Formula; Space group; Method; Stiffness matrix element C11 [GPa]; Stiffness matrix element C12 [GPa]; Stiffness matrix element C13 [GPa]; Stiffness matrix element C33 [GPa]; Stiffness matrix element C44 [GPa]
Nb-Ag-Au compound Nb₄Ag₃Au₅; #107; MACE-MPA-0 (machine-learned potential); 147.6; 153.5; 107.2; 169.9; 45.49